tetragonal TiAlN2 (I4_1/amd), migration of the chlorine interstitial, at the energy minimum Cl displaces one N atom and sits on its lattice site by RPBE on rescaled r2SCAN geometries (remark: not checked against measurements; the small cell strains the interstitial, raising its energy; the small cell strains the saddle, raising its energy; a lower path may have been missed; by separate channels that join only at a higher energy) -> activation energy for migration in the (001) plane neglecting zero-point energy 3.24 eV, ZPE-corrected (001) in-plane migration barrier (ZPE from r2SCAN) 3.23 eV
an extra In atom in amorphous Al2O3, charge +1, mean over cells by DD-PBE0 on r2SCAN geometries (remark: not checked against measurements; a learned potential made the glass; a lower path may be missing) -> ΔE‡ for 10 Å migration from the lowest-energy site 3.70 eV
an O vacancy near the interface of Hf0.5Zr0.5O2/SiO2 on Si(001), 0.9 Å into the amorphous SiO2 from interface 2, the first interface of SiO2 with Hf0.5Zr0.5O2, at a site bonded to 1 Si + 1 Zr by TASK (remark: one site in one model; one charge is only metastable; includes a wider rearrangement of the stack; the same calculation in HSE06 missed its lab check) -> energy of the +2/+1 charge transition level above the valence-band maximum of silicon 2.71 eV, energy of the +2/0 charge transition level above the valence-band maximum of silicon 1.26 eV
Hf(N(CH3)2)4(NH3) on an Hf/N-terminated HfN(100) slab by rev-vdW-DF2 -> q_ads (Bader) -0.65 e, Δφ on adsorption at 1.54 nm² per adsorbate -0.34 eV, wavenumber of the stiffest harmonic adsorbate mode 3430 cm^-1
rutile GeO2 (P4_2/mnm), (Ga_Ge + Si_Ge) complex, charge 0, spin 1/2, about Cs symmetry, nucleus: Ge with 6 O at 1.88 to 1.93 Å, 4.29 Å from the atom with the most spin by r2SCAN on HSE06 geometries (remark: the isotropic part lacks core polarization) -> a_iso(⁷³Ge) 1.51 MHz, anisotropic ⁷³Ge hyperfine coupling constant b (A∥ = a + 2b) 0.02 MHz
saddle point for the gas-phase SnH3(CH3) + BH3 → SnH4 + BH2CH3 ligand-exchange reaction, singlet-state reaction by ωB97X-D3(BJ) -> length of the breaking Sn–C bond 2.23 angstrom, bond order (Mayer) of the Sn–C bond undergoing cleavage 0.71, length of the breaking B–H bond 1.21 angstrom, bond order (Mayer) of the B–H bond undergoing cleavage 0.81, forming Sn–H bond length 2.27 angstrom, Mayer bond order of the forming Sn-H bond 0.14
amorphous silicon oxycarbide with 9% C and no H (modelled as Si42C10O64), reaction Si-C + H2S → Si-SH + H-C of one molecule with one Si-C bond, at one 1.94 Å bond picked for a low transition state, with the attacked Si bonded to 3 O and 1 C, and the leaving C to 4 Si at angles of 106°, 110° and 114° to the bond by PBE0-D3(BJ) on r2SCAN+rVV10 geometries (remark: the glass is a bond-switching model) -> calculated zone-center band gap of the bare supercell before adding the molecule 7.16 eV, calculated cell bandgap at the Γ point with the molecule adjacent, prior to reaction 5.88 eV, calculated transition-state band gap at Γ 5.46 eV, calculated zone-center band gap of the reacted supercell 6.66 eV
H-covered Si(111), neutral Pb atom on Si's site, 1.15 nm² cell by r2SCAN+rVV10 (remark: this method missed its lab check) -> E_seg, L8 → L1 (negative if favorable) 0.17 eV, segregation energy E(L2) − E(L8) -0.07 eV, energy of segregation from the 8th to the 3rd atomic layer (negative when favoured) -0.13 eV, segregation energy from the eighth atomic layer to the fourth atomic layer (negative if favourable) -0.03 eV
reaction Ni(dmap)2* → Ni(CH3N(CH3)CH2C(CH3)O)(dmap)* + H* on Al/Ni-terminated NiAl(110) precovered with 1.2 dmap per nm², 1.64 nm² cell, dmap: 1-dimethylamino-2-propoxide by harmonic transition-state theory on r2SCAN+rVV10//rev-vdW-DF2 (remark: the same calculation in rev-vdW-DF2 missed its lab check on clean surfaces' barriers; the layer has a lower arrangement that the search missed; the search may have missed a lower arrangement of the layer; may be too fast, as any rise to the separated fragments isn't counted) -> lg(k_fwd/s⁻¹) at 200 °C 1.4, lg(k_fwd/s⁻¹) at 300 °C 3.6, lg(k_fwd/s⁻¹) at 400 °C 5.1
rhombohedral ZnInGaO4 (R3m), Gd_Ga defect, direction-averaged, ordered cell, neutral charge state by r2SCAN + T-matrix and Boltzmann transport (remark: this method missed its lab check; the real, disordered material conducts heat much less well) -> lattice thermal conductivity at room temperature for a defect concentration of 1 × 10¹⁷ cm⁻³ 24.0 W/(m K), lattice thermal conductivity κ_L (300 K, 1e18 defects/cm³) 23.9 W/(m K), lattice thermal conductivity at room temperature for a defect concentration of 1 × 10¹⁹ cm⁻³ 23.1 W/(m K), k_ph (300 K, defect conc. 1e20 cm⁻³) 19.1 W/(m K), κ_L at room temperature with 1 × 10²¹ defects/cm³ 11.6 W/(m K)
α-quartz SiO2 (P3_221), (C_Si + C_Si) complex, charge-state-specific ground-state geometry by hybrid DFT (HSE06) (remark: depends on the cell's size; the pair may not be bound; not checked against measurements) -> ΔE_f (q = 0) at a hydrostatic volume change ΔV/V_0 = -1.5% -203 meV, ΔE_f (q = 0) at a hydrostatic volume change ΔV/V_0 = +1.5% 189 meV, change in defect formation energy at -2% biaxial strain in the (001) plane for charge state 0 -480 meV, change in defect formation energy at -1% strain under uniaxial stress along [100] for charge state 0, most favorable orientation -139 meV, change in defect formation energy at +1% strain under uniaxial stress along [100] for charge state 0, most favorable orientation 82 meV
Pt adatom on free-standing single-layer 1H-MoS2 under 2% biaxial tensile strain, with one S vacancy in the top face and one in the bottom face as close as possible by RPBE on r2SCAN+rVV10 geometries (remark: the same calculation in r2SCAN+rVV10 missed its lab check) -> binding strength at the deepest site, measured from the isolated atom (positive if bound) 4.55 eV, energy of the most strongly bound site measured from the adatom state on the pristine sheet -2.26 eV